## reaction Rh(MeCp)(chd)* + H* → Rh(chd)* + MeCpH* on Rh(211) precovered with 11.2 H per nm², 1.78 nm² cell, MeCpH: 1-methylcyclopentadiene, chd: 1,3-cyclohexadiene
optB88-vdW//rev-vdW-DF2 results
remark: the same calculation in rev-vdW-DF2 missed its lab check on clean surfaces' barriers; an adsorbate's ring lies on the surface, and has nearly left its metal; the barrier may be too low, as DFT didn't follow the whole path; only an estimate, as no saddle converged
activation barrier from the separately adsorbed reactants: 1.15 eV

## surface reaction Hf(NH₂)Br₃* + H* ⟶ Hf(NH₂)Br₂* + HBr* on the Hf/N-terminated HfN(100) slab
optB88-vdW//rev-vdW-DF2 results
remark: the same calculation in rev-vdW-DF2 missed its lab check; a lower path, on which other bonds change too, may exist; freeing the products takes more than this barrier; a reactant or product has no intact minimum
activation barrier from the separately adsorbed reactants: 3.29 eV

## reaction Ir(EtCp)(CO)2* + O* → Ir(CO)2* + cyclo[C(CH2CH3)(O)CHCHCHCH]* on Ir(111) precovered with 7.4 O per nm², lateral cell area: 1.61 nm²
r²SCAN+rVV10//rev-vdW-DF2 results
remark: the same calculation in rev-vdW-DF2 missed its lab check on clean surfaces' barriers; the barrier may be too low, as DFT didn't follow the whole path; DFT didn't follow the whole path
activation barrier from the separately adsorbed reactants: 1.57 eV

## reaction of adsorbed MoOCl₃ with adsorbed H to give adsorbed MoOCl₂ and adsorbed HCl on Mo(110) pre-covered with 10.7 H atoms per nm², lateral cell area: 1.12 nm²
r²SCAN+rVV10//rev-vdW-DF2 results
remark: the same calculation in rev-vdW-DF2 missed its lab check on clean surfaces' barriers; it may split as it lands; the barrier may be too high, as the path starts above the reactants' lowest state; the path's real top is probably higher; only an estimate, as no saddle converged
activation barrier from the separately adsorbed reactants: 2.62 eV

## elementary step Mo(NH₂)Cl₅* + H* → Mo(NH₂)Cl₄* + HCl* on β-Mo₂N(001) with mixed Mo/N termination
optB88-vdW//rev-vdW-DF2 results
remark: the same calculation in rev-vdW-DF2 missed its lab check; a much lower path may exist; only an estimate, as no saddle converged
activation barrier from the separately adsorbed reactants: 1.25 eV

## Cl abstraction from ZrCl₄* by adsorbed Al(N(CH₃)₂)3, giving Al(N(CH₃)₂)3Cl* and ZrCl₃*, on D023-structured ZrAl₃(110) with Al termination
rev-vdW-DF2 results
remark: this method missed its lab check
activation barrier from the separately adsorbed reactants: 1.46 eV

## reaction Pt(MeCp)(CH3)3* + O* → Pt(cyclo[C(CH2)CHCHCHCH])(CH3)3* + OH* on Pt(111)
optB88-vdW//rev-vdW-DF2 results
remark: the same calculation in rev-vdW-DF2 missed its lab check
activation barrier from the separately adsorbed reactants: 0.78 eV

## the reaction Ni(CH3CH(CH2)CH3)(tmeda)Cl* + H* → Ni(tmeda)Cl* + CH3CH(CH3)CH3* on Al-terminated NiAl(100), tmeda: tetramethylethylenediamine
optB88-vdW//rev-vdW-DF2 results
remark: the same calculation in rev-vdW-DF2 missed its lab check; a lower path, on which other bonds change too, may exist; the barrier may be far too high, as the path may not begin at the reactant's lowest pose; only an estimate, as no saddle converged
activation barrier from the separately adsorbed reactants: 1.70 eV

## AlH₃_ads + CuCl_ads → AlH₃Cl_ads + Cu_ads on mixed Al/Cu-terminated θ-CuAl₂(101)
r²SCAN+rVV10//rev-vdW-DF2 results
remark: the same calculation in rev-vdW-DF2 missed its lab check
activation barrier from the separately adsorbed reactants: 0.27 eV

## the reaction Ti(CH3)Cl3* + SiCl3* → Ti(CH3)Cl2* + SiCl4* on Si/Ti-terminated C54-TiSi2(131) (axes a < b < c)
RPBE//rev-vdW-DF2 results
remark: the saddle has no imaginary mode on a rigid slab
activation barrier from the separately adsorbed reactants: 1.66 eV

## surface reaction TaCl₅* + Si* ⟶ TaCl₄* + SiCl* over Si-terminated TaSi₂(101̄2) with 11.8 nm⁻² of preadsorbed Si, lateral cell area: 1.53 nm²
optB88-vdW//rev-vdW-DF2 results
remark: the same calculation in rev-vdW-DF2 missed its lab check on clean surfaces' barriers; a ligand has nearly left the adsorbed molecule; the surface itself rearranges
activation barrier from the separately adsorbed reactants: 0.67 eV

## SiH₄* + Br* → SiH₃* + HBr* step on Sc/Si-terminated ScSi(010) in the c < a < b axis setting
RPBE//rev-vdW-DF2 results
activation barrier from the separately adsorbed reactants: 2.63 eV